Simulation summary

K4NiPtC4 (space group P-3m1) by r2SCAN+rVV10 => net moment 0.00 μB/atom